- LuGaSe2 in R-3m: SCAN (remark: doubtful: it includes the strain energy of another functional's geometry) formation energy per atom -1.29 eV atom⁻¹
- hexagonal intermetallic VIrGa in P6̄2m: MACE-MPA-0 (machine-learned potential) formation energy per atom -0.44 eV atom⁻¹
- hexagonal GaTi₄GeN₂ in P6̄m2: DFT-PBEsol formation energy per atom -1.35 eV atom⁻¹
- tetragonal ordered TaGe₀.₅Si₁.₅ in P4/nmm: TM formation energy per atom -0.53 eV atom⁻¹
- hexagonal intermetallic ZnZr₆Sn in P6̄m2: DFT (r2SCAN) formation energy per atom -0.26 eV atom⁻¹
- CaAl3 in Fm-3m: DFT (r2SCAN) formation energy per atom 0.04 eV atom⁻¹
- SrMgTi2SnO8 in Cm: hybrid DFT (HSE06) formation energy per atom -2.73 eV atom⁻¹
- Fe4SiGe3 in Im-3m: hybrid DFT (HSE06) formation energy per atom 0.49 eV atom⁻¹
- monoclinic ordered MgSe₁.₅S₀.₅ in Pm: PET-MAD-S 1.6 (machine-learned potential) formation energy per atom -0.92 eV atom⁻¹
- trigonal ordered InP₀.₅As₀.₂₅Sb₀.₂₅ in P3m1: TPSS formation energy per atom -0.13 eV atom⁻¹
- monoclinic TaSi₄C₅ in Cm: PET-OMat-S (machine-learned potential) formation energy per atom 0.59 eV atom⁻¹
- tetragonal intermetallic TaCuZn₂ in P4mm: PET-OMat-S (machine-learned potential) formation energy per atom -0.02 eV atom⁻¹